Calculations on SrPdCuGa2 [P4/nmm] with DFT-r2SCAN yield an energy of formation of -0.53 eV per atom. With r2SCAN+rVV10, we obtain for BSeF [Pm] a nearest neighbours (B–F) of 1.35 Å and a nearest neighbours (B–Se) of 2.09 Å. With DFT-r2SCAN, we obtain for Mg2Ni2Ga3 [C2/m] (remark: metallic, and in good metals electrons carry most of the heat) a bulk over shear modulus of 1.77, a longitudinal sound speed of 5.32 km/s, a transverse sound speed of 3.02 km/s, a mean sound speed of 3.36 km/s, a Debye temperature of 404 K and a minimum lattice thermal conductivity of 1.0 W/(m K). With r2SCAN+rVV10, we obtain for C12H8N4O [Fdd2] a bulk over shear modulus of 3.54, a longitudinal sound speed of 3.45 km/s, a transverse sound speed of 1.56 km/s, a mean sound speed of 1.76 km/s, a Debye temperature of 240 K and a minimum lattice thermal conductivity of 0.77 W/(m K). With DFT-r2SCAN, we obtain for SrCu5 [F-43m] a states at the Fermi level of 0.53 per eV per atom. With r2SCAN+rVV10, we obtain for CuInP2Se6 [P-31c] an electron density of states mass of 0.20 m_e, an effective density of conduction states at 300 K of 2.3e+18 per cm³, a distance to the next conduction band of 0.59 eV, a hole mass of 2.6 m_e, a hole density of states mass of 7.4 m_e and an effective density of valence states at 300 K of 5.1e+20 per cm³. With DFT-HSE06, we obtain for In3VO7 [Cmcm] a calculated band gap of 2.66 eV. Calculations on ZnTaNbO6 [P-31c] with DFT-r2SCAN yield an electron mass (in the ab plane) of 1.2 m_e and an electron mass (along c) of 1.4 m_e. With DFT-r2SCAN, we obtain for Sr3Ta4O12 [Im-3] a mean Bader basin volume (Sr) of 15.9 Å³, a mean Bader basin volume (Ta) of 9.4 Å³ and a mean Bader basin volume (O) of 13.8 Å³. With DFT-HSE06, we obtain for BaCu2Ge2O7 [Pnma] a calculated least direct gap of 4.12 eV. With DFT-r2SCAN, we obtain for HfZrTiNiPd3As4 [Pm] an electrons per atom (filled shells, Ni 3d) of 8.9, a band centre from the Fermi level (filled shells, Ni 3d) of -2.09 eV, an electrons per atom (filled shells, Pd 4d) of 9.2, a band centre from the Fermi level (filled shells, Pd 4d) of -3.81 eV, an electrons per atom (filled shells, As 4s) of 1.6 and a band centre from the Fermi level (filled shells, As 4s) of -12.09 eV. With DFT-r2SCAN, we obtain for Sc2AuSe [R-3m] an energy of formation of -1.27 eV per atom. Calculations on SrZr3N4 [R-3m] with DFT-r2SCAN yield a daylight through a 10 nm film of 88 %, a width of hyperbolic range of 0.15 eV and a mean interband ε2 from 800 to 2500 nm of 14. With r2SCAN+rVV10, we obtain for AgBrCl2 [R-3m] an energy above hull of 60 meV/atom, a cohesive energy of 2.20 eV/atom and a density of 4.04 g/cm³. With r2SCAN + spin-orbit coupling, we obtain for TlGeClF2 [P2_1/m] a valence spin splitting of 0.00 meV, a valence spin splitting coefficient α of 0.00 eV Å, a conduction spin splitting of 0.00 meV and a conduction spin splitting coefficient α of 0.00 eV Å. Calculations on TiNiAl5 [P4/mmm] with DFT-r2SCAN yield a states at the Fermi level of 0.42 per eV per atom.